Simulation summary

K migration by the interstitial mechanism in Cu2O [Pn-3m] (path: the lowest for long-range travel, charge +1) was studied in GGA-PBEsol (remark: not checked against measurements), where its migration barrier E<sub>m</sub> equals 0.23 eV.
Within optB86b-vdW on r2SCAN geometries, vacancy-mediated Ca diffusion in hexagonal Ti<sub>3</sub>SiC<sub>2</sub> [P6<sub>3</sub>/mmc, #194] (substitutional on the Si site, paired with V_Si) (remark: not checked against measurements; activation energies built on it missed their lab check) is found to have a migration barrier within the (001) plane of 0.94 eV and a maximum saddle-point energy of the dopant-moving jumps, with the lowest dopant–vacancy pair as zero of 0.81 eV.
Vacancy-mediated Ir diffusion in hexagonal MoC [P-6m2, #187] (substitutional on the C site, paired with V_C) was studied in optB86b-vdW on r2SCAN geometries (remark: not checked against measurements; an upper bound; activation energies built on it missed their lab check), where its migration barrier within the (001) plane equals 3.16 eV, its upper bound on the 3D migration barrier equals 4.46 eV and its maximum saddle-point energy of the dopant-moving jumps, with the lowest dopant–vacancy pair as zero equals 1.48 eV.
diffusion of the pair of substitutional S and a vacancy on Al sites along the coincidence interface of Al3Sc(111) with Ti-terminated TiN(111) (1:4 lattice match, 0° rotation, strains of -3.4% and -3.4% in TiN) was studied in RPBE (remark: the same calculation in r2SCAN missed its lab check; an idealized interface), where its E<sub>m</sub> along [10-1] equals 1.23 eV, its E<sub>m</sub> along [-12-1] equals 1.23 eV, its lowest-direction migration energy relative to bulk equals 0.00 eV and its migration barrier in the easiest direction minus the bulk's, plus the segregation energy equals -0.35 eV.